Calculated properties

Formula  Space group  Case  Theory  Remark  Result
SrRu2S4O2  #5  -1% biaxial strain in the (001) plane  HSE  -  computed band gap 0.00 eV
Hf2AgCu  #123  -  r²SCAN  -  E_form 0.03 eV per atom
Sn3S2Se4  #164  -  rVV10  without LO-TO splitting  highest optical phonon frequency at Γ 294 cm⁻¹
ordered In0.75Ga0.25P0.5Sb0.5  #12  -  PET-OMat-S (machine-learned potential)  -  volume per atom 23.8 Å^3/atom
Mg6HgO7  #71  -  HSE  -  computed minimum direct energy gap 3.216 eV
Ba3Ca4O7  Immm  -  MACE-MPA-0 (machine-learned potential)  -  frequency of the lowest Γ-point optical mode (negative values denote imaginary frequencies) -123.9 cm⁻¹
HgCu2S2Te  #156  -  r²SCAN  -  volume per atom 22.1 Å^3/atom
Tl2AgRhH6  #164  -  r²SCAN  without LO-TO splitting  highest optical phonon frequency at Γ 1844 cm⁻¹
ordered Mg0.5Zn0.5O  #141  on the lattice of MgNiO2  r²SCAN  without LO-TO splitting  highest optical phonon frequency at Γ 546 cm⁻¹
MgScZr2  #99  -  DFT-LDA  -  volume per atom 21.8 Å^3/atom
Ba2GaTaO6  #225  -  optB88-vdW  doubtful  average electron effective mass 1.25 m_e
KLiSe  #129  -  PET-OMAD-S (machine-learned potential)  -  E_form -1.22 eV per atom